Relaxed structures from a DFT study of P on Ag's site at the 1/2⟨110⟩ edge dislocation in Ag (Fm-3m)

They can include metastable forms and reference structures, such as a clean host or a free molecule. Learned potentials proposed many of the starting structures, and made any amorphous part.

The defect in the dipole's cell (Ag743P), relaxed in PBEsol with the first 500 atoms held:
744
Lattice="44.7243 0 0 0.0742 28.0606 2.4825 0 0 9.93" pbc="T T T"
Ag 2.851 1.278 0.74
Ag 17.828 1.309 0.727
Ag 5.831 1.37 0.713
Ag 8.823 1.406 0.7
Ag 11.834 1.407 0.698
Ag 14.84 1.382 0.706
Ag 26.768 0.944 0.816
Ag 29.738 0.881 0.825
Ag 32.713 0.858 0.827
Ag 35.686 0.871 0.828
Ag 38.652 0.923 0.821
Ag 41.619 1.02 0.801
Ag 23.794 1.052 0.793
Ag 44.594 1.149 0.772
Ag 20.813 1.187 0.76
Ag 2.205 8.219 0.763
Ag 18.615 8.267 0.823
Ag 4.942 8.344 0.886
Ag 15.89 8.344 0.969
Ag 7.666 8.354 1.034
Ag 10.408 8.318 1.119
Ag 13.159 8.323 1.093
Ag 7.291 3.689 1.427
Ag 10.323 3.689 1.405
Ag 13.361 3.683 1.412
Ag 16.388 3.652 1.448
Ag 22.384 3.413 1.539
Ag 1.283 3.509 1.516
Ag 19.396 3.549 1.497
Ag 4.277 3.631 1.471
Ag 36.99 10.206 1.524
Ag 39.812 10.262 1.542
Ag 28.304 3.215 1.581
Ag 31.247 3.175 1.585
Ag 34.188 3.17 1.587
Ag 37.128 3.201 1.586
Ag 25.353 3.294 1.567
Ag 40.073 3.27 1.574
Ag 43.03 3.377 1.551
Ag 42.62 10.367 1.566
Ag 0.684 10.513 1.605
Ag 39.712 17.345 1.584
Ag 3.462 10.659 1.667
Ag 6.243 10.733 1.748
Ag 17.342 10.686 1.708
Ag 42.49 17.479 1.653
Ag 0.55 17.631 1.697
Ag 3.353 17.748 1.724
Ag 6.171 17.817 1.743
Ag 14.646 17.824 1.748
Ag 9.02 10.729 1.817
Ag 11.79 10.718 1.832
Ag 14.562 10.723 1.789
Ag 8.997 17.844 1.758
Ag 11.822 17.844 1.761
Ag 8.808 5.973 2.09
Ag 11.844 5.965 2.076
Ag 14.892 5.957 2.115
Ag 17.975 5.896 2.209
Ag 5.738 5.956 2.161
Ag 41.464 5.625 2.344
Ag 23.972 5.651 2.331
Ag 44.409 5.737 2.311
Ag 21.005 5.773 2.288
Ag 2.676 5.865 2.253
Ag 29.819 5.511 2.363
Ag 32.726 5.492 2.366
Ag 35.631 5.503 2.367
Ag 38.542 5.545 2.361
Ag 26.904 5.562 2.354
Ag 38.371 12.588 2.378
Ag 41.173 12.672 2.41
Ag 43.964 12.809 2.443
Ag 7.437 27.154 2.445
Ag 10.408 27.176 2.444
Ag 13.383 27.163 2.445
Ag 2.026 12.96 2.481
Ag 4.818 13.067 2.527
Ag 40.976 19.775 2.482
Ag 40.269 26.726 2.541
Ag 43.249 26.849 2.509
Ag 1.503 26.981 2.479
Ag 19.326 27.015 2.471
Ag 4.472 27.089 2.455
Ag 16.354 27.112 2.452
Ag 7.614 13.105 2.576
Ag 10.404 13.104 2.605
Ag 13.193 13.098 2.594
Ag 15.985 13.076 2.55
Ag 43.745 19.926 2.555
Ag 1.839 20.052 2.575
Ag 4.688 20.14 2.578
Ag 7.549 20.188 2.581
Ag 10.413 20.203 2.584
Ag 13.275 20.193 2.583
Ag 34.289 26.625 2.573
Ag 37.287 26.649 2.564
Ag 1.36 1.215 3.238
Ag 4.34 1.331 3.207
Ag 19.32 1.252 3.226
Ag 7.325 1.394 3.187
Ag 10.328 1.41 3.181
Ag 13.339 1.399 3.183
Ag 16.335 1.353 3.197
Ag 34.17 7.833 3.171
Ag 37.033 7.854 3.174
Ag 39.893 7.911 3.177
Ag 42.737 8.008 3.181
Ag 0.821 8.142 3.21
Ag 39.749 14.986 3.238
Ag 28.253 0.907 3.305
Ag 31.225 0.865 3.309
Ag 34.2 0.86 3.31
Ag 37.169 0.891 3.308
Ag 25.282 0.993 3.289
Ag 40.134 0.966 3.295
Ag 22.304 1.118 3.26
Ag 43.105 1.082 3.269
Ag 19.987 8.192 3.252
Ag 3.578 8.291 3.299
Ag 42.539 15.107 3.282
Ag 0.601 15.26 3.319
Ag 17.251 8.322 3.375
Ag 6.304 8.363 3.445
Ag 3.395 15.386 3.351
Ag 6.198 15.457 3.383
Ag 9.004 15.478 3.409
Ag 11.808 15.476 3.415
Ag 14.612 15.46 3.395
Ag 0.195 22.325 3.434
Ag 3.134 22.431 3.405
Ag 6.052 22.502 3.391
Ag 8.961 22.537 3.387
Ag 11.866 22.54 3.388
Ag 14.774 22.515 3.392
Ag 14.527 8.338 3.522
Ag 41.941 22.197 3.485
Ag 9.034 8.334 3.572
Ag 11.785 8.315 3.603
Ag 38.895 22.092 3.571
Ag 5.781 3.67 3.93
Ag 8.806 3.692 3.894
Ag 11.843 3.686 3.887
Ag 14.876 3.675 3.91
Ag 23.871 3.349 4.037
Ag 41.549 3.32 4.047
Ag 44.516 3.442 4.017
Ag 20.892 3.481 4.002
Ag 2.778 3.575 3.977
Ag 17.894 3.609 3.955
Ag 38.402 10.228 4.015
Ag 41.218 10.309 4.035
Ag 26.83 3.249 4.058
Ag 29.776 3.19 4.066
Ag 32.718 3.168 4.068
Ag 35.658 3.181 4.069
Ag 38.599 3.23 4.064
Ag 44.016 10.436 4.065
Ag 2.073 10.59 4.115
Ag 41.101 17.405 4.104
Ag 4.852 10.708 4.189
Ag 15.952 10.715 4.233
Ag 43.88 17.557 4.16
Ag 1.949 17.695 4.195
Ag 4.76 17.789 4.216
Ag 7.584 17.835 4.234
Ag 10.41 17.846 4.244
Ag 13.234 17.837 4.239
Ag 43.327 24.556 4.23
Ag 1.575 24.684 4.197
Ag 4.529 24.784 4.176
Ag 7.472 24.844 4.168
Ag 16.298 24.805 4.175
Ag 10.412 24.866 4.168
Ag 13.353 24.854 4.169
Ag 7.633 10.738 4.27
Ag 10.406 10.721 4.314
Ag 13.175 10.72 4.3
Ag 37.328 24.352 4.319
Ag 40.337 24.427 4.273
Ag 16.433 5.937 4.64
Ag 7.278 5.972 4.6
Ag 10.327 5.968 4.559
Ag 13.363 5.963 4.571
Ag 19.499 5.839 4.736
Ag 4.199 5.92 4.693
Ag 28.363 5.532 4.842
Ag 31.273 5.498 4.847
Ag 34.178 5.494 4.849
Ag 37.086 5.52 4.848
Ag 25.441 5.602 4.827
Ag 40.001 5.581 4.837
Ag 22.495 5.708 4.795
Ag 42.932 5.678 4.812
Ag 1.173 5.801 4.769
Ag 39.773 12.623 4.877
Ag 42.57 12.736 4.909
Ag 0.633 12.886 4.944
Ag 39.609 19.711 4.902
Ag 2.988 27.04 4.948
Ag 5.954 27.127 4.931
Ag 14.869 27.143 4.93
Ag 17.839 27.069 4.942
Ag 8.922 27.17 4.926
Ag 11.896 27.174 4.927
Ag 3.421 13.022 4.986
Ag 6.216 13.094 5.035
Ag 42.354 19.851 5.01
Ag 38.779 26.68 5.037
Ag 41.759 26.784 5.008
Ag 44.739 26.916 4.976
Ag 20.815 26.952 4.968
Ag 9.01 13.107 5.078
Ag 11.798 13.101 5.087
Ag 14.588 13.092 5.058
Ag 0.425 19.994 5.052
Ag 3.261 20.101 5.06
Ag 6.118 20.168 5.062
Ag 8.981 20.199 5.065
Ag 11.844 20.201 5.067
Ag 14.705 20.178 5.064
Ag 35.791 26.632 5.053
Ag 44.594 1.149 5.736
Ag 20.813 1.187 5.725
Ag 2.851 1.278 5.705
Ag 17.828 1.309 5.692
Ag 5.831 1.37 5.678
Ag 8.823 1.406 5.665
Ag 11.834 1.407 5.663
Ag 14.84 1.382 5.671
Ag 35.602 7.84 5.655
Ag 38.464 7.878 5.658
Ag 41.318 7.954 5.66
Ag 44.147 8.07 5.673
Ag 2.206 8.219 5.728
Ag 41.145 15.039 5.744
Ag 26.768 0.944 5.781
Ag 29.738 0.881 5.79
Ag 32.713 0.858 5.792
Ag 35.686 0.87 5.793
Ag 38.651 0.923 5.786
Ag 41.619 1.02 5.766
Ag 23.794 1.052 5.758
Ag 18.615 8.267 5.788
Ag 43.932 15.184 5.784
Ag 1.997 15.329 5.818
Ag 4.796 15.429 5.849
Ag 4.942 8.344 5.851
Ag 15.89 8.344 5.934
Ag 7.601 15.472 5.88
Ag 10.407 15.479 5.898
Ag 13.21 15.471 5.89
Ag 43.437 22.262 5.939
Ag 1.668 22.382 5.9
Ag 4.594 22.471 5.879
Ag 7.507 22.523 5.871
Ag 10.414 22.542 5.87
Ag 13.32 22.531 5.872
Ag 16.231 22.489 5.879
Ag 7.666 8.354 5.999
Ag 40.428 22.137 6.005
Ag 10.408 8.318 6.084
Ag 13.159 8.323 6.058
Ag 4.277 3.631 6.436
Ag 7.291 3.689 6.392
Ag 10.324 3.689 6.37
Ag 13.361 3.683 6.378
Ag 16.388 3.652 6.413
Ag 28.304 3.215 6.546
Ag 25.353 3.294 6.532
Ag 40.073 3.27 6.54
Ag 22.384 3.413 6.504
Ag 43.03 3.377 6.516
Ag 1.283 3.509 6.481
Ag 19.396 3.549 6.462
Ag 36.99 10.206 6.489
Ag 39.812 10.262 6.507
Ag 42.62 10.367 6.531
Ag 39.712 17.345 6.549
Ag 31.247 3.175 6.55
Ag 34.188 3.17 6.552
Ag 37.128 3.201 6.55
Ag 0.684 10.512 6.57
Ag 3.462 10.659 6.632
Ag 42.49 17.479 6.618
Ag 8.942 24.859 6.65
Ag 6.243 10.733 6.713
Ag 17.343 10.687 6.673
Ag 0.55 17.631 6.662
Ag 3.353 17.748 6.689
Ag 6.171 17.817 6.708
Ag 8.997 17.844 6.723
Ag 11.822 17.844 6.725
Ag 14.646 17.824 6.713
Ag 41.834 24.489 6.733
Ag 0.092 24.622 6.695
Ag 3.054 24.738 6.667
Ag 6.001 24.819 6.653
Ag 14.825 24.834 6.654
Ag 17.773 24.765 6.664
Ag 11.883 24.864 6.651
Ag 9.02 10.73 6.781
Ag 11.79 10.718 6.797
Ag 14.563 10.723 6.754
Ag 38.835 24.379 6.779
Ag 11.843 5.965 7.041
Ag 5.738 5.956 7.126
Ag 8.807 5.973 7.055
Ag 14.893 5.957 7.08
Ag 2.676 5.865 7.218
Ag 17.974 5.896 7.174
Ag 29.819 5.511 7.328
Ag 32.726 5.492 7.331
Ag 35.631 5.503 7.332
Ag 38.542 5.546 7.326
Ag 26.904 5.562 7.319
Ag 41.464 5.625 7.309
Ag 23.972 5.651 7.296
Ag 44.409 5.737 7.276
Ag 21.005 5.773 7.252
Ag 38.371 12.589 7.343
Ag 41.173 12.673 7.375
Ag 43.964 12.809 7.408
Ag 2.026 12.96 7.446
Ag 40.976 19.775 7.447
Ag 1.503 26.981 7.444
Ag 19.326 27.015 7.436
Ag 4.472 27.089 7.42
Ag 16.354 27.112 7.416
Ag 7.437 27.154 7.41
Ag 10.408 27.176 7.409
Ag 13.383 27.163 7.411
Ag 4.818 13.067 7.492
Ag 7.614 13.105 7.541
Ag 15.985 13.076 7.515
Ag 43.745 19.926 7.52
Ag 1.839 20.052 7.54
Ag 4.688 20.14 7.543
Ag 7.549 20.188 7.546
Ag 10.413 20.203 7.549
Ag 13.275 20.193 7.548
Ag 34.289 26.625 7.538
Ag 37.287 26.649 7.529
Ag 40.269 26.726 7.506
Ag 43.249 26.849 7.474
Ag 10.404 13.104 7.57
Ag 13.192 13.098 7.559
Ag 10.327 1.41 8.146
Ag 13.339 1.398 8.148
Ag 34.17 7.833 8.136
Ag 37.033 7.854 8.139
Ag 39.893 7.911 8.141
Ag 42.737 8.008 8.146
Ag 22.304 1.118 8.225
Ag 43.105 1.082 8.234
Ag 1.36 1.215 8.203
Ag 4.34 1.331 8.172
Ag 19.32 1.252 8.191
Ag 7.325 1.394 8.152
Ag 16.335 1.353 8.162
Ag 0.821 8.142 8.175
Ag 19.987 8.192 8.217
Ag 39.749 14.986 8.203
Ag 42.539 15.107 8.247
Ag 28.253 0.907 8.27
Ag 31.225 0.865 8.274
Ag 34.2 0.86 8.275
Ag 37.169 0.891 8.273
Ag 25.282 0.993 8.254
Ag 40.134 0.966 8.26
Ag 3.578 8.291 8.264
Ag 17.251 8.322 8.34
Ag 0.601 15.26 8.284
Ag 3.395 15.386 8.316
Ag 6.198 15.457 8.348
Ag 6.304 8.363 8.41
Ag 9.004 15.478 8.374
Ag 11.808 15.476 8.38
Ag 14.612 15.46 8.36
Ag 41.941 22.198 8.45
Ag 0.196 22.325 8.399
Ag 3.134 22.43 8.37
Ag 6.052 22.502 8.356
Ag 8.961 22.537 8.352
Ag 11.866 22.54 8.353
Ag 14.774 22.515 8.357
Ag 9.034 8.333 8.537
Ag 14.527 8.338 8.487
Ag 38.895 22.092 8.536
Ag 11.785 8.315 8.568
Ag 2.778 3.575 8.942
Ag 17.894 3.609 8.92
Ag 5.782 3.67 8.895
Ag 8.805 3.692 8.86
Ag 11.843 3.686 8.852
Ag 14.877 3.675 8.874
Ag 26.83 3.249 9.023
Ag 29.776 3.19 9.031
Ag 32.718 3.168 9.033
Ag 35.658 3.181 9.034
Ag 38.599 3.23 9.029
Ag 23.871 3.349 9.002
Ag 41.55 3.319 9.012
Ag 44.516 3.442 8.982
Ag 20.893 3.481 8.967
Ag 38.402 10.228 8.98
Ag 41.218 10.309 9
Ag 44.016 10.436 9.03
Ag 2.073 10.59 9.08
Ag 41.101 17.405 9.068
Ag 43.88 17.557 9.124
Ag 4.529 24.783 9.141
Ag 7.472 24.844 9.133
Ag 16.298 24.805 9.14
Ag 10.413 24.866 9.133
Ag 13.353 24.854 9.134
Ag 4.852 10.708 9.154
Ag 7.633 10.737 9.235
Ag 15.952 10.715 9.198
Ag 1.949 17.695 9.159
Ag 4.761 17.789 9.18
Ag 7.584 17.835 9.198
Ag 10.41 17.847 9.208
Ag 13.234 17.837 9.203
Ag 40.337 24.427 9.238
Ag 43.327 24.556 9.195
Ag 1.575 24.684 9.162
Ag 10.405 10.721 9.279
Ag 13.175 10.721 9.265
Ag 37.328 24.352 9.284
Ag 10.328 5.968 9.524
Ag 13.363 5.963 9.535
Ag 16.434 5.937 9.606
Ag 7.278 5.973 9.566
Ag 1.173 5.801 9.734
Ag 19.5 5.839 9.701
Ag 4.199 5.92 9.658
Ag 28.363 5.532 9.807
Ag 31.273 5.498 9.812
Ag 34.178 5.494 9.814
Ag 37.086 5.52 9.813
Ag 25.441 5.602 9.792
Ag 40.001 5.581 9.802
Ag 22.495 5.708 9.76
Ag 42.932 5.678 9.777
Ag 39.773 12.623 9.842
Ag 42.57 12.736 9.874
Ag 0.633 12.886 9.909
Ag 39.609 19.711 9.866
Ag 44.739 26.916 9.94
Ag 2.988 27.04 9.912
Ag 20.815 26.952 9.932
Ag 5.954 27.127 9.895
Ag 14.869 27.143 9.894
Ag 17.839 27.069 9.906
Ag 8.921 27.17 9.89
Ag 11.896 27.174 9.892
Ag 3.421 13.022 9.951
Ag 6.216 13.094 10
Ag 9.01 13.106 10.043
Ag 14.588 13.092 10.023
Ag 42.354 19.851 9.974
Ag 0.425 19.994 10.016
Ag 3.261 20.101 10.024
Ag 6.118 20.168 10.026
Ag 8.981 20.199 10.029
Ag 11.844 20.201 10.031
Ag 14.705 20.178 10.028
Ag 35.791 26.632 10.017
Ag 38.779 26.68 10.001
Ag 41.759 26.784 9.972
Ag 11.798 13.101 10.052
Ag 35.602 7.84 10.62
Ag 38.464 7.878 10.623
Ag 41.318 7.954 10.625
Ag 44.147 8.07 10.638
Ag 41.145 15.039 10.708
Ag 43.932 15.184 10.748
Ag 1.997 15.329 10.782
Ag 4.796 15.429 10.813
Ag 7.601 15.472 10.844
Ag 4.595 22.471 10.843
Ag 7.507 22.523 10.835
Ag 10.414 22.542 10.834
Ag 13.32 22.531 10.836
Ag 16.231 22.489 10.843
Ag 10.406 15.479 10.862
Ag 13.21 15.471 10.854
Ag 43.437 22.262 10.903
Ag 1.668 22.382 10.864
Ag 40.428 22.137 10.969
Ag 3.054 24.739 11.631
Ag 6.002 24.819 11.617
Ag 14.825 24.834 11.618
Ag 17.773 24.765 11.628
Ag 8.943 24.859 11.614
Ag 11.883 24.864 11.615
Ag 38.835 24.379 11.743
Ag 41.834 24.489 11.697
Ag 0.092 24.622 11.659
Ag 21.371 8.113 0.733
Ag 28.517 10.223 1.526
Ag 31.339 10.194 1.512
Ag 34.165 10.189 1.511
Ag 25.703 10.289 1.551
Ag 22.903 10.404 1.586
Ag 20.12 10.562 1.635
Ag 25.829 17.367 1.594
Ag 23.06 17.51 1.657
Ag 20.273 17.664 1.696
Ag 17.467 17.769 1.725
Ag 32.77 19.72 2.145
Ag 30.019 19.704 2.197
Ag 35.519 19.689 2.205
Ag 32.761 12.557 2.334
Ag 35.565 12.559 2.348
Ag 27.293 19.711 2.348
Ag 38.246 19.674 2.345
Ag 27.154 12.615 2.38
Ag 29.957 12.567 2.351
Ag 24.355 12.699 2.424
Ag 21.566 12.853 2.457
Ag 18.778 12.996 2.5
Ag 24.567 19.798 2.482
Ag 25.292 26.752 2.536
Ag 22.309 26.881 2.5
Ag 21.799 19.959 2.554
Ag 18.983 20.079 2.574
Ag 16.134 20.155 2.579
Ag 31.276 26.631 2.571
Ag 28.276 26.664 2.562
Ag 31.374 14.936 3.149
Ag 34.16 14.931 3.146
Ag 31.307 7.837 3.17
Ag 25.596 7.934 3.179
Ag 28.447 7.868 3.173
Ag 22.768 8.042 3.196
Ag 36.953 14.933 3.185
Ag 25.785 15.01 3.24
Ag 28.581 14.954 3.178
Ag 22.996 15.144 3.293
Ag 20.211 15.298 3.324
Ag 17.415 15.407 3.36
Ag 20.631 22.358 3.432
Ag 17.692 22.455 3.404
Ag 23.617 22.228 3.484
Ag 26.663 22.122 3.578
Ag 29.74 22.073 3.655
Ag 32.781 22.07 3.676
Ag 35.821 22.059 3.652
Ag 29.991 17.316 3.929
Ag 32.767 17.318 3.913
Ag 35.54 17.3 3.946
Ag 29.927 10.203 4
Ag 32.752 10.189 3.992
Ag 35.578 10.194 3.999
Ag 27.108 10.251 4.02
Ag 27.22 17.332 4.024
Ag 38.321 17.309 4.024
Ag 24.301 10.337 4.051
Ag 21.511 10.483 4.09
Ag 24.449 17.434 4.119
Ag 18.732 10.634 4.151
Ag 21.666 17.592 4.162
Ag 18.87 17.723 4.196
Ag 16.057 17.802 4.22
Ag 22.229 24.589 4.223
Ag 19.253 24.716 4.192
Ag 34.302 24.343 4.347
Ag 28.234 24.368 4.32
Ag 31.263 24.352 4.346
Ag 25.221 24.457 4.271
Ag 31.395 19.72 4.638
Ag 34.148 19.709 4.645
Ag 28.658 19.691 4.747
Ag 28.556 12.584 4.845
Ag 31.358 12.562 4.821
Ag 34.163 12.555 4.82
Ag 36.969 12.568 4.844
Ag 36.885 19.671 4.752
Ag 25.753 12.647 4.884
Ag 22.961 12.777 4.922
Ag 25.934 19.737 4.904
Ag 20.174 12.93 4.96
Ag 17.382 13.046 5.007
Ag 23.189 19.884 5.007
Ag 26.785 26.701 5.034
Ag 23.799 26.816 5.002
Ag 20.396 20.025 5.051
Ag 17.561 20.123 5.06
Ag 29.774 26.643 5.051
Ag 32.784 26.626 5.056
Ag 29.976 14.943 5.643
Ag 32.767 14.934 5.623
Ag 35.555 14.928 5.645
Ag 29.876 7.849 5.654
Ag 32.738 7.833 5.653
Ag 27.019 7.896 5.658
Ag 24.178 7.983 5.668
Ag 21.372 8.114 5.699
Ag 27.186 14.963 5.686
Ag 38.351 14.95 5.694
Ag 24.397 15.074 5.753
Ag 21.606 15.224 5.79
Ag 18.815 15.361 5.824
Ag 16.014 15.44 5.86
Ag 22.116 22.297 5.937
Ag 19.158 22.411 5.898
Ag 25.129 22.171 6.006
Ag 28.207 22.08 6.108
Ag 37.355 22.065 6.1
Ag 31.27 22.078 6.152
Ag 34.299 22.063 6.153
Ag 31.377 17.321 6.399
Ag 34.15 17.31 6.407
Ag 28.516 10.225 6.493
Ag 31.338 10.199 6.477
Ag 34.164 10.19 6.477
Ag 25.704 10.291 6.519
Ag 28.612 17.318 6.455
Ag 36.928 17.296 6.465
Ag 22.906 10.411 6.551
Ag 20.122 10.563 6.601
Ag 25.853 17.373 6.577
Ag 23.066 17.515 6.623
Ag 20.275 17.664 6.664
Ag 17.466 17.769 6.692
Ag 23.723 24.521 6.73
Ag 20.736 24.656 6.689
Ag 32.785 24.349 6.834
Ag 35.817 24.341 6.819
Ag 26.726 24.4 6.78
Ag 29.744 24.353 6.818
Ag 32.773 19.72 7.111
Ag 30.029 19.718 7.156
Ag 35.52 19.689 7.171
Ag 29.954 12.578 7.315
Ag 32.759 12.561 7.299
Ag 35.565 12.558 7.312
Ag 27.299 19.694 7.304
Ag 38.246 19.674 7.31
Ag 27.154 12.616 7.351
Ag 24.36 12.716 7.388
Ag 21.568 12.855 7.422
Ag 24.564 19.819 7.441
Ag 18.779 12.997 7.465
Ag 21.8 19.96 7.519
Ag 18.983 20.08 7.54
Ag 16.135 20.155 7.545
Ag 31.276 26.63 7.537
Ag 28.277 26.667 7.526
Ag 25.292 26.754 7.501
Ag 22.307 26.883 7.467
Ag 31.307 7.839 8.134
Ag 25.596 7.933 8.144
Ag 28.447 7.867 8.137
Ag 31.365 14.943 8.111
Ag 34.156 14.931 8.112
Ag 36.951 14.933 8.149
Ag 22.769 8.044 8.16
Ag 25.797 15.024 8.214
Ag 28.574 14.96 8.154
Ag 23.004 15.147 8.254
Ag 20.214 15.298 8.289
Ag 17.416 15.408 8.324
Ag 20.632 22.357 8.399
Ag 17.693 22.455 8.369
Ag 26.663 22.104 8.539
Ag 23.611 22.233 8.452
Ag 29.736 22.07 8.62
Ag 32.783 22.067 8.644
Ag 35.821 22.059 8.617
Ag 29.953 17.319 8.905
Ag 32.743 17.317 8.878
Ag 35.529 17.299 8.911
Ag 27.109 10.248 8.987
Ag 29.927 10.206 8.965
Ag 32.752 10.191 8.956
Ag 35.577 10.195 8.964
Ag 24.302 10.342 9.015
P 27.227 17.303 9.002
Ag 38.316 17.308 8.988
Ag 21.51 10.482 9.054
Ag 18.733 10.635 9.117
Ag 24.488 17.428 9.072
Ag 21.69 17.591 9.125
Ag 18.881 17.723 9.16
Ag 16.061 17.802 9.185
Ag 25.225 24.451 9.235
Ag 22.227 24.589 9.192
Ag 19.253 24.715 9.157
Ag 31.261 24.347 9.31
Ag 34.302 24.343 9.312
Ag 28.231 24.369 9.281
Ag 31.388 19.714 9.607
Ag 34.144 19.708 9.609
Ag 28.65 19.69 9.705
Ag 36.883 19.67 9.717
Ag 28.554 12.589 9.812
Ag 31.36 12.56 9.785
Ag 34.162 12.557 9.784
Ag 36.968 12.569 9.809
Ag 25.755 12.654 9.85
Ag 22.959 12.771 9.886
Ag 20.174 12.93 9.924
Ag 25.941 19.714 9.86
Ag 17.383 13.046 9.972
Ag 23.199 19.879 9.973
Ag 20.402 20.024 10.015
Ag 17.563 20.122 10.025
Ag 29.774 26.643 10.016
Ag 32.783 26.624 10.02
Ag 26.783 26.703 9.999
Ag 23.801 26.814 9.967
Ag 29.876 7.848 10.618
Ag 32.738 7.833 10.616
Ag 27.019 7.894 10.623
Ag 24.178 7.982 10.632
Ag 29.984 14.931 10.616
Ag 32.767 14.933 10.588
Ag 35.555 14.928 10.609
Ag 27.181 14.978 10.659
Ag 38.35 14.951 10.659
Ag 24.38 15.058 10.723
Ag 21.602 15.223 10.754
Ag 16.014 15.44 10.825
Ag 18.813 15.36 10.788
Ag 22.116 22.292 10.903
Ag 19.158 22.41 10.863
Ag 25.138 22.15 10.968
Ag 28.206 22.081 11.065
Ag 31.265 22.07 11.12
Ag 34.297 22.063 11.119
Ag 37.356 22.065 11.064
Ag 28.588 17.32 11.401
Ag 31.373 17.316 11.364
Ag 34.149 17.31 11.369
Ag 36.928 17.296 11.428
Ag 26.725 24.399 11.741
Ag 23.727 24.512 11.691
Ag 20.738 24.655 11.654
Ag 32.781 24.347 11.796
Ag 35.817 24.341 11.783
Ag 29.744 24.353 11.782
